Simulation summary

[DFT-PBE] Si2H(OH) [#8]: mass density = 1.43 g/cc, energy above the convex hull of competing phases = 273 meV atom⁻¹, atomization energy per atom = 3.92 eV per atom; vs experimental value: Si2H(OH) (phase not stated): density 1.32 g/cm³ (293 K)
[r²SCAN+rVV10] rhodium vanadium oxide RhVO4 [#4]: mass density = 6.02 g/cc, energy above the convex hull of competing phases = -49 meV atom⁻¹, atomization energy per atom = 5.59 eV per atom
[DFT-r2SCAN] Ac2O2S [#164]: mass density = 7.77 g/cc, energy above the convex hull of competing phases = -117 meV atom⁻¹, atomization energy per atom = 6.55 eV per atom
[DFT-r2SCAN] yttrium scandium hydride YSc2H6 [#139]: mass density = 3.45 g/cc, energy above the convex hull of competing phases = 17 meV atom⁻¹, atomization energy per atom = 3.66 eV per atom, electronic density of states at the Fermi level N(EF) = 0.23 per eV per atom